Computed values

r²SCAN predicts that the (0001) surface of Co12P7 in P-6 (ending in Co6P4 over Co6P3) has an E$_{vac}$ − E$_F$ of 4.84 eV. r²SCAN+rVV10 with HSE06 band edges gives the point defect Sb$_{Sn}$ in BiSnBS$_4$ in P2$_1$, #4 (optimal growth conditions for forming the defect) a ΔH$_f$ (E$_F$ = E$_{VBM}$ + E$_g$/2) of 0.42 eV. r²SCAN predicts that a (101)-oriented surface of GaCrSnO$_6$ in P4$_2$nm, #102 (O termination above Cr, from the bulk band edges) has an ionization potential of 7.02 eV. r²SCAN predicts that a neutral Ge vacancy in Sc2Ti2GeSi in P4mm (Ge-rich) has a formation energy of the unrelaxed defect of 3.80 eV and a change in total magnetic moment of 0.6 μB. r²SCAN predicts that a (210)-oriented surface of TaRhP in Pnma, #62 (P termination above Ta) has a perpendicular relaxation of the outermost phosphorus atoms away from the slab's central plane of -0.02 Å. HSE gives the (Ta$_{Hf}$–H$_{i}$) defect complex in ordered Hf$_{0.5}$Zr$_{0.5}$O$_2$ in Pc, #7 (ordered alloy structure) (remark: some electrons of Ta_Hf–H_i(-3) may be the host's own) an association energy for Ta$_{Hf}^{2-}$ + H$_{i}^{-}$ → (Ta$_{Hf}$–H$_{i}$)$^{3-}$ (positive means attraction) of 0.50 eV. DD-RSH-CAM predicts that the point defect P$_{Dy}$ in Dy$_2$O$_3$ in Ia-3, #206 (Wyckoff position 24d at (0.28, 0, 0.25)) (remark: further charges may be stable; 4f levels left out) has a (2+/0) thermodynamic transition level above the valence band edge of 4.94 eV and a (2+/0) thermodynamic transition level below the conduction band edge of 1.97 eV. DD-RSH-CAM predicts that the point defect Vac$_{O}$ in Sr$_2$GeO$_4$ in P2$_1$/c, #14 (crystallographic site 4e, x/a = 0.33, y/b = 0.75, z/c = 0.31) (remark: further charges may be stable) has an emission linewidth at 300 K for hole capture by the 0 charge state of 0.69 eV. HSE gives the point defect Vac$_{Ga}$ in GaP (remark: v_Ga can rearrange into a lower defect) a total magnetisation (charge state -1) of 2 μB, a total magnetisation (charge state -2) of 1 μB and a total magnetisation (charge state -3) of 0 μB. r²SCAN predicts that a (101)-oriented surface of ThCr2Si2-type BaRu$_2$As$_2$ (As termination above Ru) has an isotropic part of the surface stress tensor (positive for tension) of 1.0 N/m. HSE gives a (10-1)-oriented surface of titanite-type CaSi$_2$O$_5$ in C2/c, #15 (a half-occupied layer of SiO$_2$ termination above O, from the bulk band edges) an ionization potential of 7.87 eV. r²SCAN with HSE06 band edges predicts that the point defect O$_{i}$ in Zn$_2$MoO$_4$(TeO$_3$) in P2$_1$, #4 (remark: further charges may be stable) has a (2+/0) thermodynamic transition level above the valence band edge of 0.99 eV, a (2+/0) thermodynamic transition level below the conduction band edge of 3.81 eV, a (0/2-) thermodynamic transition level above the valence band edge of 2.71 eV and a (0/2-) thermodynamic transition level below the conduction band edge of 2.09 eV. HSE predicts that a vacancy of O next to a vacancy of O in α-SnO in P4/nmm has a (2+/0) thermodynamic transition level above the valence band edge of 0.26 eV and a (2+/0) thermodynamic transition level below the conduction band edge of 0.36 eV. r²SCAN gives chalcopyrite MgGeP$_2$ a V/N of 22.1 Å³ per atom. r²SCAN predicts that the point defect Vac$_{Mg}^{0}$ in wurtzite-derived Mg$_2$PN$_3$ (Mg-rich chemical potentials) has an energy of formation of 6.18 eV. HSE predicts that the (Sc$_{Al}$–Vac$_{N}$) defect complex in AlN (remark: shallow levels aren't counted) has a q$_{max}$ (most positive stable charge) of 3 e and a min. stable charge state of -2 e.